{"compound": "Mg8PdAu2", "space_group": "Immm", "system": "substitutional Li on the Mg site (next to 2 Au, 8 Mg and 2 Pd), sublattice concentration 1/32", "method": "r²SCAN", "density of states within about 0.4 eV of the Fermi level [states/eV per atom]": 0.327}
{"compound": "Zr5TiIr2", "space_group": "P-4m2", "method": "HSE", "density of states within about 0.4 eV of the Fermi level [states/eV per atom]": 0.945}
{"compound": "IrAlO4", "space_group": "Cmmm", "method": "DFT-LDA", "density of states within about 0.4 eV of the Fermi level [states/eV per atom]": 0.443}
{"compound": "MoAl5", "space_group": "P6_322", "system": "substitutional Li on the Al site (site 2 of 3), 2.5% Li doping", "method": "AM05", "density of states within about 0.4 eV of the Fermi level [states/eV per atom]": 0.238}
{"compound": "UNCl", "space_group": "P4/nmm", "system": "substitutional Ta on the U site, sublattice concentration 1/8", "method": "PBEsol+SOC", "remark": "doubtful", "density of states within about 0.4 eV of the Fermi level [states/eV per atom]": 1.461, "net spin moment of the cell [μB]": 11.2, "largest spin moment on one atom [μB]": 1.561, "largest orbital moment on one atom, in size [μB]": 1.782}
{"compound": "Ge2Si5C5Sn2", "space_group": "R3m", "system": "neutral Cu in an interstitial position, supercell size: 42 atoms", "method": "DFT-LDA", "density of states within about 0.4 eV of the Fermi level [states/eV per atom]": 0.119}
{"compound": "L12 TiIr3", "space_group": "Pm-3m", "method": "optB88-vdW", "density of states within about 0.4 eV of the Fermi level [states/eV per atom]": 0.742}
{"compound": "Sr2MgCu3As4", "space_group": "P-4m2", "method": "HSE", "density of states within about 0.4 eV of the Fermi level [states/eV per atom]": 0.097}
{"compound": "Ni4AuGa3", "space_group": "P4/mmm", "system": "neutral Au-on-Ga antisite (site 1 of 3), supercell size: 32 atoms", "method": "optB88-vdW", "density of states within about 0.4 eV of the Fermi level [states/eV per atom]": 0.478}
{"compound": "Mo7RuN8", "space_group": "P3m1", "method": "DFT-LDA", "density of states within about 0.4 eV of the Fermi level [states/eV per atom]": 0.379}
{"compound": "Ba2Au2SnAs", "space_group": "P-6m2", "system": "substitutional Ge on the As site, sublattice concentration 1/4", "method": "vdW-DF3-opt2", "density of states within about 0.4 eV of the Fermi level [states/eV per atom]": 0.565}
{"compound": "Ti8Al2CN3O2", "space_group": "Cm", "method": "GGA-PBEsol", "density of states within about 0.4 eV of the Fermi level [states/eV per atom]": 0.387, "energy of mixing from Ti4AlC2O and Ti4AlN2O in the P-6m2 structure [meV/atom]": -12.79}
{"compound": "ZrMn6GaGe5", "space_group": "P-6m2", "system": "substitutional Si on the Ge site (site 4 of 4), sublattice concentration 1/15", "method": "BEEF-vdW", "density of states within about 0.4 eV of the Fermi level [states/eV per atom]": 0.577, "spin polarisation near the Fermi level [%]": 17.15, "net spin moment of the cell [μB]": 35.33, "largest spin moment on one atom [μB]": 2.154}
{"compound": "ZrTiTe4", "space_group": "P2/m", "system": "neutral Te-site vacancy (next to 2 Ti and 1 Zr), supercell size: 24 atoms", "method": "r2SCAN+D3(BJ)-ATM", "density of states within about 0.4 eV of the Fermi level [states/eV per atom]": 0.469}
{"compound": "Hf6CuZn5", "space_group": "Immm", "method": "GGA-PBEsol", "density of states within about 0.4 eV of the Fermi level [states/eV per atom]": 0.690, "shear modulus (Hill average) [GPa]": 46.29, "Young's modulus (Hill average) [GPa]": 124.1, "Poisson's ratio (Hill average)": 0.340, "longitudinal speed of sound in a polycrystal [km/s]": 4.025, "transverse speed of sound in a polycrystal [km/s]": 1.981}
{"compound": "TiTaMoAl", "space_group": "P4mm", "system": "Hf substituting for Ta, 1 in 8", "method": "r²SCAN", "density of states within about 0.4 eV of the Fermi level [states/eV per atom]": 0.533}
{"compound": "V2Ni8AlGa", "space_group": "P-1", "method": "r2SCAN+rVV10", "density of states within about 0.4 eV of the Fermi level [states/eV per atom]": 0.793}
{"compound": "La2RuN3", "space_group": "Immm", "method": "HISS", "density of states within about 0.4 eV of the Fermi level [states/eV per atom]": 0.243}
{"compound": "PtPd", "space_group": "P-6m2", "system": "neutral Pt-site vacancy, supercell size: 36 atoms", "method": "r²SCAN", "density of states within about 0.4 eV of the Fermi level [states/eV per atom]": 1.628}
{"compound": "Nb5Au2", "space_group": "I4/mmm", "system": "neutral Nb-on-Au antisite, supercell size: 35 atoms", "method": "r²SCAN", "density of states within about 0.4 eV of the Fermi level [states/eV per atom]": 0.886}
{"compound": "Mn3Al4", "space_group": "I4/mmm", "system": "neutral Al-site vacancy (next to 8 Al and 6 Mn), supercell size: 35 atoms", "method": "SOGGA", "density of states within about 0.4 eV of the Fermi level [states/eV per atom]": 0.708, "spin polarisation near the Fermi level [%]": -24.67, "net spin moment of the cell [μB]": 5.593, "largest spin moment on one atom [μB]": 1.141}
{"compound": "Mn6N", "space_group": "C2/m", "system": "neutral Mn-site vacancy, supercell size: 28 atoms", "method": "GGA-PBEsol", "remark": "doubtful", "density of states within about 0.4 eV of the Fermi level [states/eV per atom]": 1.139, "spin polarisation near the Fermi level [%]": -0.21, "net spin moment of the cell [μB]": 0.652, "largest spin moment on one atom [μB]": 1.444}
{"compound": "YbSi3", "space_group": "I4/mmm", "method": "HSE", "density of states within about 0.4 eV of the Fermi level [states/eV per atom]": 0.301}
{"compound": "La2RuPd", "space_group": "Fm-3m", "system": "neutral Pd-on-La antisite, supercell size: 32 atoms", "method": "WC", "density of states within about 0.4 eV of the Fermi level [states/eV per atom]": 0.669}
{"compound": "TaPt9Ga2", "space_group": "P4/mmm", "method": "SG4", "density of states within about 0.4 eV of the Fermi level [states/eV per atom]": 0.416}
{"compound": "DyNi2Ge2", "space_group": "I4/mmm", "method": "r²SCAN", "density of states within about 0.4 eV of the Fermi level [states/eV per atom]": 0.872, "spin polarisation near the Fermi level [%]": -30.73, "largest spin moment on one atom [μB]": 4.686}
{"compound": "Ni6BSi2", "space_group": "P31m", "system": "substitutional Ga on the Si site, sublattice concentration 1/6", "method": "HSE", "density of states within about 0.4 eV of the Fermi level [states/eV per atom]": 0.310}
{"compound": "InGaNAs", "space_group": "Cm", "system": "P substituting for N (next to 1 Ga and 3 In), 1 in 8", "method": "GGA-PBEsol", "density of states within about 0.4 eV of the Fermi level [states/eV per atom]": 0.161}
{"compound": "TaRuCu", "space_group": "I4mm", "system": "substitutional Mn on the Ru site, sublattice concentration 1/9", "method": "optPBE-vdW", "density of states within about 0.4 eV of the Fermi level [states/eV per atom]": 0.489}
{"compound": "MgLaPtGe2", "space_group": "I-4m2", "system": "neutral Ge-site vacancy, supercell size: 25 atoms", "method": "AM05", "density of states within about 0.4 eV of the Fermi level [states/eV per atom]": 0.399}
{"compound": "Ta10Ga6C", "space_group": "P-31m", "system": "substitutional Si on the Ga site, sublattice concentration 1/12", "method": "GGA-PBEsol", "density of states within about 0.4 eV of the Fermi level [states/eV per atom]": 0.430}
{"compound": "MgYAu2", "space_group": "P6_3/mmc", "method": "HSE", "density of states within about 0.4 eV of the Fermi level [states/eV per atom]": 0.450}